Simulation summary

| compound | space group | system | theory | remark | result |
|---|---|---|---|---|---|
| monoclinic HfO<sub>2</sub> | P2<sub>1</sub>/c, monoclinic | H<sub>i</sub>-N<sub>i</sub> associate, overall spin moment 0 μB when the defect charge is 0, 1 μB when it is -1 | r2SCAN | one charge is never the lowest (negative U); the host also self-traps holes; such barriers missed their lab check, and real ones can be far lower | classical hole trapping barrier from configuration-coordinate potential energy curves, defect charge -1 before capture 0.05 eV |
| α-GaN | - | Ru<sub>Ga</sub>, spin magnetic moments of 1 and 2 μB in charge states 0 and -1, respectively, metastable in charge state -1 | r2SCAN | the carrier changes its orbital on the way; one charge would lose its carrier to a band; from an extrapolated curve; such barriers missed their lab check, and real ones can be far lower | classical hole trapping barrier from configuration-coordinate potential energy curves, defect charge -1 before capture 1.84 eV |
| β-Si<sub>3</sub>N<sub>4</sub> | - | Si<sub>i</sub>, overall spin moment 0 μB when the defect charge is 0, 1 μB when it is -1 | HSE06 | the spin is unsure; a lower electronic state was found; one vibration describes it poorly; from an extrapolated curve; such barriers missed their lab check, and real ones can be far lower | electron capture barrier E<sub>b</sub> (classical, CCD, initial charge state q = 0) 0.02 eV |
| monoclinic ZrO<sub>2</sub> | P2<sub>1</sub>/c, monoclinic | Ru<sub>Zr</sub>, spin magnetic moments of 1 and 0 μB in charge states -3 and -4, respectively, metastable in charge state -3 | DD-r2SCAN | one charge is never the lowest (negative U); a lower electronic state was found; the carrier changes its orbital on the way; one vibration describes it poorly; such barriers missed their lab check, and real ones can be far lower | electron capture barrier E<sub>b</sub> (classical, CCD, initial charge state q = -3) 0.24 eV; Marcus barrier for electron capture in charge state -3 0.10 eV |
| β-Ga2O3 | C2/m | C on O's site, on the O site with 3 Ga neighbours at a mean 1.87 Å, net spin 1 μB at charge +1 and 0 μB at charge 0 | HSE06 | one charge is never the lowest (negative U); the host also self-traps holes; from an extrapolated curve; such barriers missed their lab check, and real ones can be far lower | classical hole trapping barrier from configuration-coordinate potential energy curves, defect charge 0 before capture 0.12 eV |
| diamond cubic Si | Fd-3m | B on Si's site next to In on Si's site, net spin 0 μB at charge 0 and 1 μB at charge -1 | HSE06 | the spin is unsure; from an extrapolated curve; such barriers missed their lab check, and real ones can be far lower | classical hole trapping barrier from configuration-coordinate potential energy curves, defect charge -1 before capture 0.08 eV |
| low quartz (SiO<sub>2</sub>) | - | K<sub>i</sub>, spin magnetic moments of 1 and 0 μB in charge states 0 and -1, respectively, metastable in charge state 0 | DD-r2SCAN | one charge is never the lowest (negative U); such barriers missed their lab check, and real ones can be far lower | electron capture barrier E<sub>b</sub> (classical, CCD, initial charge state q = 0) 0.39 eV; Marcus barrier for electron capture in charge state 0 0.06 eV |
| InGaZnO<sub>4</sub> | P2/m, monoclinic | Mg<sub>Zn</sub>-V<sub>O</sub> associate, cation-ordered structure, O site coordinated by 3 In + 1 Zn (mean distance 2.12 Å), total magnetic moment 0 μB for q = +2 and 1 μB for q = +1 | r2SCAN | one charge is never the lowest (negative U); the pair isn't bound at some charges; such barriers missed their lab check, and real ones can be far lower | classical hole trapping barrier from configuration-coordinate potential energy curves, defect charge +1 before capture 0.14 eV |